Computed values

| formula | symmetry | system | functional | remark | surface energy σ [J m⁻²] | experiment |
|---|---|---|---|---|---|---|
| Os3IrB4 | P-6m2, No. 187 | (40-41) surface | DFT (r2SCAN) | - | 3.11 | - |
| Pb3WN4 | I-43m, No. 217 | (110) surface | DFT (r2SCAN) | perhaps lowered by a distortion | 0.36 | - |
| HgGa2SiAs4 | I-4, No. 82 | (100) surface | DFT (r2SCAN) | - | 0.56 | - |
| LiPd2Ga | I4/mmm, No. 139 | (112) surface | DFT (r2SCAN) | - | 1.15 | - |
| ZnCoS2 | I-42d, No. 122 | (110) surface | DFT (r2SCAN) | - | 0.71 | - |
| ordered Nb3Sn0.25Ge0.75 | Fm-3, No. 202 | (210) surface | DFT (r2SCAN) | - | 2.09 | - |
| Ca6Sn2NCl | Fm-3m, No. 225 | (311) surface | DFT (r2SCAN) | - | 0.79 | - |
| MnCo3 | P4/mmm, No. 123 | (112) surface | DFT (r2SCAN) | - | 2.62 | - |
| TiO2 | Pbcn | (100) surface | DFT (r2SCAN) | - | 1.08 | TiO2 (rutile, P42/mnm): mean surface energy 2.2 J/m² (anhydrous surface) |
| Li10Au3Zn4GaAl2As10 | C222 | (041) surface | DFT (r2SCAN) | - | 0.52 | - |
| CrF2 | P42/mnm, No. 136 | (310) surface | DFT (r2SCAN) | - | 0.23 | - |
| InAlO3 | R3c, No. 161 | (01-15) surface | DFT (r2SCAN) | - | 1.71 | - |
| ZnB2O4 | I-4, No. 82 | (100) surface | DFT (r2SCAN) | - | 1.31 | - |
| K3NaMg2Si2O8 | Pca21, No. 29 | (201) surface | r2SCAN+rVV10 | may be polar | 1.09 | - |
| Zr6RuOs2 | I4/mcm, No. 140 | (100) surface | DFT (r2SCAN) | - | 2.00 | - |
| Sr3Ta2O8 | I41/a | (100) surface | DFT (r2SCAN) | - | 0.86 | - |